First-principles data

K₈Zn₄Ge₄O₁₅(O₂) [P2₁, no. 4]; r2SCAN meta-GGA; shear modulus 28 GPa; Young's modulus 73 GPa
Zr₅Ir₃Au₇ [Cmcm, no. 63]; r2SCAN meta-GGA; shear modulus 62 GPa; Young's modulus 167 GPa
Al₃BN₄ [I4̄2m, no. 121]; r2SCAN meta-GGA; shear modulus 159 GPa; Young's modulus 391 GPa
Zr₂GeSi₃ [Amm2, no. 38]; r2SCAN meta-GGA; shear modulus 96 GPa; Young's modulus 229 GPa
Rb2Sr3Si4Te4O24 [R-3]; r²SCAN+rVV10; shear modulus 59 GPa; Young's modulus 150 GPa
Ba5Zr4O12 [I4/mmm]; r2SCAN meta-GGA; shear modulus 73 GPa; Young's modulus 182 GPa
Mg5Zn11O(OH)15F15 [P1]; r2SCAN meta-GGA; shear modulus 44 GPa; Young's modulus 115 GPa
HgCd₄S₅ [R3m, no. 160]; r²SCAN+rVV10; shear modulus 15 GPa; Young's modulus 43 GPa
Zr₅AgIn₂ [I4/mcm, no. 140]; r2SCAN meta-GGA; shear modulus 44 GPa; Young's modulus 115 GPa
Ti₂CoAl₃ [R3̄m, no. 166]; r2SCAN meta-GGA; shear modulus 96 GPa; Young's modulus 228 GPa
CaPdAs [I4₁md, no. 109]; r²SCAN+rVV10; shear modulus 31 GPa; Young's modulus 83 GPa
antiferroelectric lead zirconium oxide; r2SCAN meta-GGA; shear modulus 69 GPa; Young's modulus 176 GPa
CoNi₇ [Fm3̄m, no. 225]; r2SCAN meta-GGA; shear modulus 109 GPa; Young's modulus 280 GPa
BaAu₂O₂ [I4₁/amd, no. 141]; DFT (PBEsol); shear modulus 15 GPa; Young's modulus 43 GPa
KSc₈Hf₄C₉Cl₆ [C2/m, no. 12]; r2SCAN meta-GGA; shear modulus 39 GPa; Young's modulus 98 GPa
alphaII-vanadium oxyphosphate; r²SCAN+D4; shear modulus 49 GPa; Young's modulus 112 GPa
Sc₅Ta₂N₈ [C2/m, no. 12]; r2SCAN meta-GGA; shear modulus 154 GPa; Young's modulus 370 GPa
Pd₃SbS₅ [P2₁2₁2₁, no. 19]; r2SCAN meta-GGA; shear modulus 29 GPa; Young's modulus 75 GPa
Mn₄FeCo₃ [Immm, no. 71]; r2SCAN meta-GGA; shear modulus 94 GPa; Young's modulus 233 GPa
CsVO2(SO4) [Pbcm]; r2SCAN meta-GGA; shear modulus 12 GPa; Young's modulus 31 GPa
MnFe₂NiAl₄ [R3̄m, no. 166]; r2SCAN meta-GGA; shear modulus 81 GPa; Young's modulus 199 GPa
calcium tellurate [P2/c, no. 13]; r2SCAN meta-GGA; shear modulus 52 GPa; Young's modulus 134 GPa
rock-salt tin(II) selenide; r²SCAN+rVV10; shear modulus 33 GPa; Young's modulus 83 GPa [experiment: SnSe (Pnma): shear modulus = 9.7 GPa (ultrasonic pulse echo); SnSe (α, Pnma): Young's modulus = 39 GPa]
CsLa₇Ge₃Te₅ [P2₁/m, no. 11]; r2SCAN meta-GGA; shear modulus 26 GPa; Young's modulus 65 GPa